Computed values

Ca2Ta2NiPd11 (I4/mmm)
functional: N12
heat of formation: -0.46 eV/atom

BaMgF4 (Cmc21)
functional: HSE06
heat of formation: -3.87 eV/atom